Calculated properties

When the surface reaction cyclo[CCHCHCHCH](a) → CHCHCHCHC(a) on the W(110) facet is calculated with rev-vdW-DF2, the r‡(C–C), breaking bond is 1.94 Å, the magnitude of the imaginary frequency at the transition state in the rigid-slab approximation is 349 cm⁻¹, the q$_{ads}$(TS), net Bader charge is -1.51 e and the ZPVE correction to the forward barrier height is -0.08 eV.

We ran r²SCAN+rVV10 on an isolated slab with 8 metal-atom layers built from bulk P21/c ZrO$_2$ in the (110) orientation (unpassivated) (remark: not checked against measurements) and found that its surface energy γ (mean of both faces) is 1.7 J/m^2, its energy measured from that of the bulk P21/c monoclinic structure is 514.6 meV per cation and its magnitude of the vacuum-level offset between the two faces is 0.00 eV.

When an In atom (neighbours O at 2.11, 2.12, 2.16, 2.19, 2.21 and 2.24 Å; nearest metal In at 3.13 Å; 4.6 Å from the defect) at an O vacancy (charge +1; the missing O was bonded to 2 In and 1 Ga; nearest metals Ga at 1.7 Å, In at 2.2 Å, In at 2.4 Å, Ga at 3.2 Å and Zn at 3.4 Å) in amorphous In-Ga-Zn oxide (In:Ga:Zn = 3:1:2) is calculated with HSE06 on r²SCAN geometries (remark: not checked against measurements; a learned potential made the glass; it may ionize in a larger cell; this method's Ga and In couplings were 30 to 70% too small in two measured radicals; the isotropic part lacks core polarization; this form is never the stable one in HSE06), the ¹¹⁵In hyperfine tensor average (A$_{xx}$ + A$_{yy}$ + A$_{zz}$)/3 is 66.5 MHz, the ¹¹⁵In hyperfine coupling tensor principal component (smallest in magnitude) is 62.2 MHz, the A$_{mid}$(¹¹⁵In) (hyperfine principal value of intermediate magnitude) is 62.6 MHz and the principal hyperfine parameter A$_{ii}$ of ¹¹⁵In (largest in magnitude) is 74.7 MHz.

We ran rev-vdW-DF2 on r²SCAN+rVV10 geometries on the reaction Hf-N + HF → Hf-F + H-N of one molecule with one Hf-N bond in glassy Hf$_2$Si$_2$O$_5$N$_2$ (single typical site, bond length 2.22 Å, target Hf coordination: 3 O and 4 N, leaving N coordination: 4 Hf, angles to the bond at N: 94°, 112°, 113°) (remark: the same calculation in r2SCAN+rVV10 missed its lab check on reaction energies; a learned potential made the glass; other bonds change too; the search is unsure in glasses with a metal; the molecule splits at another bond first; the attacked bond doesn't fully break) and found that its overall reaction energy from the free gas molecule and guest-free glass to the product (negative if downhill) is -0.52 eV.

We ran r²SCAN-D4//ωB97X-D3(BJ) on the gas-phase dissociative ionization e⁻ + SnH2(thf) → SnH(thf)⁺ + H + 2 e⁻ (thf: tetrahydrofuran) (remark: not checked against measurements) and found that its thermodynamic threshold energy at 0 K is 8.52 eV.

We ran rev-vdW-DF2 on freestanding 2H-MoS$_2$ (monolayer, 4% biaxial tensile strain) with one adsorbed S atom (remark: not checked against measurements) and found that its neutral formation energy referenced to α-S is 0.97 eV, its formation energy of the neutral defect under Mo-rich conditions is 2.24 eV and its formation energy of the neutral defect under S-rich conditions is 0.97 eV.

We ran PBEsol on HSE06 geometries on Ni incorporated on the Hf sublattice (NiHf) in baddeleyite-type hafnium oxide (charge -1, spin 1/2, about C1 symmetry, nucleus: Hf with 7 O at 2.04 to 2.25 Å, 3.78 Å from the atom with the most spin) (remark: the ground state is unsure) and found that its Voronoi spin population of the atom is -0.001 electrons.

When gaseous SnCp2 is calculated with PBE0-D3(BJ), the molecular dipole is 0.32 D, the E(HOMO) is -6.20 eV, the theoretical H-L gap is 5.34 eV, the zero-point correction is 435.4 kJ mol⁻¹, the standard molar entropy at 298 K is 418 J/(mol K) and the calculated harmonic wavenumber of the strongest IR absorption band is 797 cm⁻¹.

When interstitial Al (Al$_{\mathrm{i}}$) in ordered InAs$_{0.25}$P$_{0.75}$ (P-43m) (ordered alloy) is calculated with r²SCAN+rVV10, the Bader charge of the Al atom in charge state +3 is 2.16 e, the Bader charge of the Al atom in charge state +2 is 1.90 e and the Bader charge of the Al atom in charge state +1 is 1.56 e.

When Fe-doped m-Hf$_{0.5}$Zr$_{0.5}$O$_2$ (P21/c), 18.8 cat% Fe, with 4.69% compensating O vacancies (no applied stress, one SQS realization with cell contents Hf$_{13}$Zr$_{13}$Fe$_6$O$_{61}$) is calculated with r²SCAN+rVV10 (remark: not checked against measurements; an electronic state is unsure), the relative energy with respect to the ferroelectric Pca2_1 phase is -53.3 meV per formula unit.

When an isolated Ni⁰–Br⁰ atom pair (lowest-energy electronic solution found, vs. two non-interacting atoms) is calculated with scalar-relativistic CCSD(T) (remark: not checked against measurements), the interaction energy at a separation of 1.5 Å is 6.375 eV, the interaction energy at a separation of 1.6 Å is 2.427 eV, the interaction energy at a separation of 1.8 Å is -1.636 eV and the interaction energy at a separation of 2 Å is -3.051 eV.

When Sn incorporated on the C sublattice (SnC) in 4H-silicon carbide (Wyckoff 2b site, 4-fold coordinated by Si, mean neighbour distance 1.88 Å) is calculated with DD-RSH-CAM (remark: a charge may not be stable), the ε(3+/2+) − E$_v$ is 0.24 eV and the E$_c$ − ε(3+/2+) is 3.10 eV.

When the aqueous cleavage of the Si-O bond of Si(OH)3-OGe(OH)3 (a cluster model of SiGe's oxide) by H3PO4 (3 further explicit waters, etchant at 1 mol/L, associative path) is calculated with ωB97M-V/C-PCM//B3LYP-D4 (remark: this method missed its lab check), the relative Gibbs energy of the pre-reactive complex (25 °C, separated reactants as zero) is 26.0 kJ mol⁻¹, the Gibbs free energy of the first transition state (Si-O bond formation) relative to the separated reactants at 25 °C is 67.7 kJ mol⁻¹, the ΔG(separated reactants → intermediate adduct) at 25 °C is 45.3 kJ mol⁻¹, the G(TS2) − G(separated reactants) for Si–O bond breaking with H transfer at 25 °C is 55.6 kJ mol⁻¹ and the relative free energy of the product complex (PC) at 25 °C, with the sum of the isolated reactants set to zero is 20.3 kJ mol⁻¹.

We ran r2SCAN meta-GGA on a Ga atom (neighbours O at 1.82, 1.84 and 1.84 Å; nearest metal Ga at 2.90 Å; 1.74 Å from the defect) with the most spin in its sphere at an O vacancy (charge +1; the missing O was bonded to 1 In and 2 Ga; nearest metals Ga at 1.7 Å, In at 2.1 Å, Ga at 2.1 Å, Ga at 3.2 Å and In at 3.2 Å) in amorphous InGaO_x (In/Ga = 3/1) (remark: a learned potential made the glass; this form is never the stable one in HSE06) and found that its s-orbital spin population in the atom's PAW sphere is 0.075 electrons, its atomic p spin population (PAW sphere) is 0.099 electrons and its d spin density integrated over the atom's PAW sphere is 0.010 electrons.

We ran r2SCAN meta-GGA on oxygen impurity at the CSL Σ3 (112)[1-10] symmetric tilt boundary in face-centred cubic rhodium (Γ = 1/0.71 atoms/nm²) (remark: this method missed its lab check) and found that its impurity segregation energy at the preferred site with respect to an interstitial position in bulk Rh (negative = exothermic) is -1.00 eV.

When an N atom (bonded to 2 C and Ta, and to Mo of the surface; one of 3 alike) of intact adsorbed Ta(NMe2)5 on bare Mo(110) (coverage 0.89 per nm²) is calculated with r²SCAN ΔSCF on r²SCAN+rVV10 geometries (remark: not checked against measurements; partly dissociated, with a bond stretched by over 18%; at best metastable, as a reacted form is lower), the core-level N 1s binding-energy shift (relative to N bonded to 2 C and Ta in gaseous Ta(NMe2)5, 1.45, 1.45 and 2.04 Å from its heavy neighbours, after adding the adsorbate-free surface's work function) is 0.37 eV, the initial-state part of the N 1s shift (relative to N bonded to 2 C and Ta in gaseous Ta(NMe2)5, 1.45, 1.45 and 2.04 Å from its heavy neighbours, after adding the adsorbate-free surface's work function) is 2.47 eV and the final-state (screening) part of the N 1s shift (relative to N bonded to 2 C and Ta in gaseous Ta(NMe2)5, 1.45, 1.45 and 2.04 Å from its heavy neighbours, after adding the adsorbate-free surface's work function) is -2.10 eV.

We ran HSE06 on r²SCAN geometries on an O atom (bonded to 2 In and 1 Ga at 1.80 to 2.10 Å) in non-crystalline InGaZnO$_4$ (pristine, quenched model 5) (remark: such values missed their lab check; a learned potential made the glass) and found that its C_Q(¹⁷O) is 5.43 MHz.

We ran transition-state theory on r²SCAN+rVV10 on the reaction N-H* + HfCl4 → N-HfCl3* + HCl (first ligand exchange) on β-Si$_3$N$_4$(10-10) with 4.5 surface NH$_2$ and 4.5 surface NH species per square nanometre (1.32 nm² surface cell) (remark: this method missed its lab check on barriers; the products lie above the transition state) and found that its log10(k/s⁻¹) from the adsorbed state at 100 °C is 5.4, its log10(k/s⁻¹) from the adsorbed state at 200 °C is 6.9, its log10(k/s⁻¹) from the adsorbed state at 300 °C is 7.9 and its log10(k/s⁻¹) from the adsorbed state at 400 °C is 8.5.

We ran CCSD(T)//ωB97X-D3(BJ) on gaseous InMe(NH2)2 (name: diamido(methyl)indium) (remark: not checked against measurements; a structure keeps a stray imaginary mode) and found that its AIE is 8.23 eV.

We ran r²SCAN-D4//ωB97X-D3(BJ) on gaseous Cu(acac)2⁺ (triplet, cation of: bis(acetylacetonato)copper) (remark: the singlet is spin-contaminated, so the true gap is probably about twice this; a ground state's spin is unsure) and found that its electronic energy of the singlet state with respect to the triplet state is 0.05 eV.

When silicon–hydrogen bond scission in Si(OH)F$_2$-H on reaction with HF$_2$⁻ under aqueous conditions (3 additional explicit H₂O, etchant at 1 mol L⁻¹, associative reaction path) is calculated with DLPNO-CCSD(T)/CBS//B3LYP-D4 plus ωB97M-V/SMD solvation (remark: this method missed its lab check; the change with temperature is unreliable), the log10 of the Eyring rate constant per bond (s⁻¹) at 80 °C and 1 M etchant is 3.6.

We ran DD-PBE0 on HSE06 geometries on interstitial C (C$_{\mathrm{i}}$) in α-quartz silica (P3$_2$21) (charge +1, spin 1/2, about C1 symmetry, nucleus: O with 2 Si at 1.58 to 1.63 Å, 3.57 Å from the atom with the most spin) (remark: a lower, rearranged state exists) and found that its ¹⁷O A$_{iso}$ is -8.60 MHz, its uniaxial hyperfine constant b of the oxygen-17 nucleus (A∥ = a + 2b) is -4.37 MHz, its oxygen-17 quadrupole coupling constant (QCC) is -5.41 MHz and its Voronoi spin population of the atom is 0.022 electrons.

When the gas-phase electron-impact dissociative ionization BCl$_2$(NH$_3$) + e⁻ → Cl⁺ + BCl(NH$_3$) + 2e⁻ is calculated with CCSD(T)//ωB97X-D3(BJ) (remark: not checked against measurements), the thermodynamic threshold energy at 0 K is 17.11 eV.

When H incorporated on the O sublattice (HO) in wurtzite beryllium oxide (q = -1, H relaxed off-site to a vacancy–interstitial-like geometry, no electron–phonon scattering, defect density 1e20 cm⁻³) is calculated with r²SCAN + T-matrix and Boltzmann transport (remark: this method missed its lab check on dopants that give free carriers; the defect's scattering is probably a little low), the average defect scattering rate of 3 THz phonons from the force-constant difference alone is 2.4 ns⁻¹, the average defect scattering rate of 4 THz phonons from the force-constant difference alone is 11 ns⁻¹, the average defect scattering rate of 6 THz phonons from the force-constant difference alone is 120 ns⁻¹, the average defect scattering rate of 8 THz phonons from the force-constant difference alone is 200 ns⁻¹, the average defect scattering rate of 12 THz phonons from the force-constant difference alone is 140 ns⁻¹ and the average defect scattering rate of 16 THz phonons from the force-constant difference alone is 150 ns⁻¹.

When an isolated Na⁰–Sb⁰ atom pair (lowest-energy electronic solution found, vs. two non-interacting atoms) is calculated with scalar-relativistic LDA (remark: not checked against measurements), the interaction energy at a separation of 1.8 Å is 4.189 eV, the interaction energy at a separation of 2 Å is 1.556 eV, the interaction energy at a separation of 2.2 Å is -0.149 eV, the interaction energy at a separation of 2.4 Å is -1.055 eV and the interaction energy at a separation of 2.6 Å is -1.481 eV.

We ran r²SCAN+rVV10 on a rutile TiO$_2$/SiO$_2$ (110) superlattice (1 and 3 cation planes in turn, stress-free, space group Pmm2) (remark: not checked against measurements) and found that its Si-site ECoN is 5.9, its maximum displacement of silicon atoms from their ideal sites is 0.11 Å and its maximum displacement of oxygen atoms from their ideal sites is 0.17 Å.

When the Ni adatom on Ni/Si-terminated fluorite NiSi2(110) (without surface reconstruction) is calculated with RPBE + transition-state theory with r²SCAN vibrations (remark: the same calculation in r2SCAN missed its lab check on pure metals' adatoms; this ideal face wouldn't be stable in equilibrium), the log10 of the defect diffusivity along [-110] in cm²/s at 300 °C is -12.5.

When an I atom (bonded to 2 Ni and Al of the surface) of reacted HI (split into I (on Al and Ni) and H (on Ni)) on clean NiAl(110) surface (adsorbate coverage of 1.08 per nm²) is calculated with r²SCAN on r²SCAN+rVV10 geometries (remark: other products may be lower), the ground-state Bader charge of I is -0.43 e, the q$_{Bader}$(I) with the core hole (hole charge included) is -0.05 e and the screening electrons gained by the adsorbate with the core hole (Bader count, which overstates charge transfer) is 0.62.

When the aqueous cleavage of the Si-H bond of SiH(SiH3)2-H (a cluster model of silicon) by HF2⁻ (no further explicit waters, etchant at 1 mol/L, associative path) is calculated with ωB97M-V/SMD//B3LYP-D4 (remark: this method missed its lab check; with so few waters the separated reactants lie too high, so the etchant seems too reactive), the ΔE‡_elec(gas) contribution to ΔG‡ (25 °C) is -62.6 kJ mol⁻¹, the continuum solvation contribution to the Gibbs energy of activation at 25 °C is 98.6 kJ mol⁻¹, the ZPE correction to the activation free energy at 25 °C is 4.2 kJ mol⁻¹, the thermal enthalpy part of the Gibbs energy barrier at 25 °C is 2.5 kJ mol⁻¹ and the entropic barrier −TΔS‡ at 25 °C is 32.4 kJ mol⁻¹.

When gaseous CrO2Br2 (name: dibromodioxochromium) is calculated with binary-encounter-Bethe (BEB) theory on Hartree-Fock orbitals with an ωB97M-V threshold (remark: not checked against measurements; its ionization threshold is unsure; Hartree-Fock's electronic state may differ from DFT's), the total electron impact ionisation cross-section at 100 eV is 11.8 Å², the total electron impact ionisation cross-section at 200 eV is 9.66 Å², the total electron impact ionisation cross-section at 500 eV is 5.85 Å² and the total electron impact ionisation cross-section at 1000 eV is 3.60 Å².

We ran r²SCAN+rVV10 on the reaction HF(g) → HF(surface, split or whole) on NH$_2$/NH$_3$-terminated AlN(0001) (3:1, one ligand on every top Al) after HF adsorption at 6.0 nm⁻² (1.00 nm² surface cell) (remark: not checked against measurements; the polar slab has an unscreened field) and found that its integral reaction energy at this coverage, averaged from zero coverage is -1.83 eV and its ΔE$_r$ averaged over the coverage interval starting at 4.0 nm⁻² and ending at this coverage is -1.92 eV.

When an H atom (neighbours Zn at 1.74 Å (which has 4 O); nearest O at 2.26 and 2.46 Å) at interstitial H (charge 0; as H on metal; nearest metals Zn at 1.7 Å, In at 2.5 Å, Zn at 3.1 Å, In at 3.1 Å and In at 3.3 Å) in amorphous oxide with a metal composition of In:Ga:Zn = 5:1:6 is calculated with LAK on r²SCAN geometries (remark: a learned potential made the glass; the structure isn't a minimum in HSE06; this form is never the stable one in HSE06), the s-orbital spin population in the atom's PAW sphere is 0.209 electrons.